Calculated properties

SrCu$_{3}$Ge (P4/nmm) by DFT (r2SCAN) => lightness in the CIE L*a*b* color space 83, a* value -3, CIELAB b* 8, colour coordinate C* (CIELAB) 8
MgAg$_{6}$Al$_{2}$ (P4$_{2}$/mnm) by DFT (r2SCAN) => lightness in the CIE L*a*b* color space 86, a* value -2, CIELAB b* 1, colour coordinate C* (CIELAB) 2
NiCu$_{5}$In$_{2}$ (P4/mmm) by DFT (r2SCAN) => lightness in the CIE L*a*b* color space 82, a* value 7, CIELAB b* 6, colour coordinate C* (CIELAB) 9
Ca$_{3}$InGa$_{2}$ (P4/mmm) by DFT (r2SCAN) => lightness in the CIE L*a*b* color space 83, a* value 5, CIELAB b* 11, colour coordinate C* (CIELAB) 12
Y$_{4}$Pt$_{3}$ (R$\bar{3}$) by DFT (r2SCAN) => lightness in the CIE L*a*b* color space 78, a* value -1, CIELAB b* 11, colour coordinate C* (CIELAB) 11
ordered YMg$_{0.8}$Zn$_{0.2}$ (P4/mmm) by DFT (r2SCAN) => lightness in the CIE L*a*b* color space 78, a* value 0.00, CIELAB b* 1, colour coordinate C* (CIELAB) 1
L10 PtZn (P4/mmm) by DFT (r2SCAN) => lightness in the CIE L*a*b* color space 80, a* value 1, CIELAB b* 8, colour coordinate C* (CIELAB) 8
ordered Hf$_{0.5}$Ti$_{0.5}$W$_{7}$ (Cmmm) by DFT (r2SCAN) => lightness in the CIE L*a*b* color space 80, a* value 1, CIELAB b* 3, colour coordinate C* (CIELAB) 3